Relaxed structures from a DFT study of P on Au's site in Au (Fm-3m)

They can include metastable forms and reference structures, such as a clean host or a free molecule. Learned potentials proposed many of the starting structures, and made any amorphous part.

A periodic cell (Au107P), relaxed in PBEsol:
108
Lattice="0 0 12.2475 12.2475 0 0 0 12.2475 0" pbc="T T T"
Au 2.039 0.001 2.049
Au 4.085 2.04 2.04
Au 8.163 2.037 2.036
Au 12.241 2.04 2.04
Au 2.039 4.087 2.04
Au 6.119 4.085 2.04
Au 10.207 4.086 2.041
Au 0.003 6.128 2.042
Au 4.075 6.128 2.042
Au 2.039 8.166 2.042
Au 6.121 8.172 2.038
Au 10.205 8.172 2.038
Au 4.087 10.207 2.036
Au 8.162 10.213 2.018
Au 12.238 10.207 2.035
Au 6.14 12.239 2.019
Au 10.185 12.239 2.019
Au 8.163 6.126 2.053
Au 4.08 0.002 4.079
Au 12.245 0.002 4.079
Au 2.039 2.045 4.082
Au 6.119 2.04 4.074
Au 10.206 2.04 4.074
Au -0.001 4.085 4.08
Au 4.079 4.085 4.08
Au 8.163 4.08 4.078
Au 2.039 6.126 4.083
Au 6.118 6.128 4.084
Au 10.208 6.128 4.084
Au -0.001 8.169 4.08
Au 4.079 8.169 4.08
Au 8.163 8.159 4.085
Au 2.039 10.207 4.082
Au 6.124 10.207 4.072
Au 10.202 10.207 4.072
Au 8.163 12.237 4.09
Au 2.039 0.002 6.12
Au 6.11 0.001 6.12
Au 10.215 0.001 6.12
Au 0.001 2.045 6.12
Au 4.077 2.045 6.12
Au 8.163 2.047 6.12
Au 2.039 4.086 6.12
Au 6.12 4.087 6.12
Au 10.206 4.087 6.12
Au 0.002 6.126 6.12
Au 4.076 6.126 6.12
Au 8.163 6.118 6.12
Au 2.039 8.165 6.12
Au 6.117 8.166 6.12
Au 10.209 8.166 6.12
Au 0.001 10.207 6.12
Au 4.077 10.207 6.12
Au 8.163 10.191 6.12
Au 8.163 12.237 8.15
Au 4.08 0.002 8.161
Au 12.245 0.002 8.162
Au 2.039 2.045 8.158
Au 6.119 2.04 8.166
Au 10.206 2.04 8.166
Au -0.001 4.085 8.16
Au 4.079 4.085 8.16
Au 8.163 4.08 8.162
Au 2.039 6.126 8.157
Au 6.117 6.128 8.156
Au 10.208 6.128 8.156
Au -0.001 8.169 8.16
Au 4.079 8.169 8.16
Au 8.163 8.159 8.155
Au 2.039 10.207 8.158
Au 6.124 10.207 8.168
Au 10.202 10.207 8.168
Au 2.039 0.001 10.191
Au 4.085 2.04 10.2
Au 8.162 2.037 10.204
Au 12.241 2.04 10.2
Au 2.039 4.087 10.2
Au 6.119 4.085 10.2
Au 10.207 4.086 10.2
Au 0.003 6.128 10.198
Au 4.075 6.128 10.198
Au 8.163 6.126 10.188
Au 2.039 8.166 10.198
Au 6.121 8.172 10.202
Au 10.205 8.172 10.202
Au 4.087 10.207 10.205
Au 8.162 10.213 10.222
Au 12.238 10.207 10.205
Au 6.14 12.239 10.221
Au 10.185 12.239 10.221
P 8.169 0.298 12.243
Au 2.039 2.047 12.244
Au 6.123 2.036 12.244
Au 10.203 2.038 12.244
Au 4.081 4.08 12.244
Au 8.162 4.115 12.244
Au 12.245 4.08 12.244
Au 2.039 6.118 12.244
Au 6.106 6.126 12.244
Au 10.219 6.126 12.244
Au 0.004 8.159 12.244
Au 4.074 8.159 12.244
Au 8.162 8.154 12.244
Au 2.039 10.191 12.244
Au 6.141 10.213 12.244
Au 10.185 10.213 12.244
Au 0.009 12.237 12.244
Au 4.069 12.237 12.244
